First-principles data

r2SCAN+rVV10 predicts that a substrate-free Hf₀.₅Zr₀.₅O₂ film with a thickness of 5 cation layers, cut parallel to the (111) plane of the polar Pca21 crystal (polar axis c, Hf and Zr in alternate planes, with 1 × (O replaced by N on the positive face and H⁺ added on the negative face) per 45 Å² cell) (remark: not checked against measurements) has a ⟨M–O⟩ bond length of 2-coordinated O at the negative polar (P⁻) termination of 2.00 angstrom, a mean Bader charge qB of oxygen with 2 cation neighbours at the negatively polarised face of -1.27 e, a ⟨M–O⟩ bond length of 3-coordinated O at the negative polar (P⁻) termination of 2.15 angstrom, a mean Bader charge qB of oxygen with 3 cation neighbours at the negatively polarised face of -1.34 e, a ⟨M–O⟩ bond length of 4-coordinated O at the negative polar (P⁻) termination of 2.18 angstrom and a mean Bader charge qB of oxygen with 4 cation neighbours at the negatively polarised face of -1.33 e.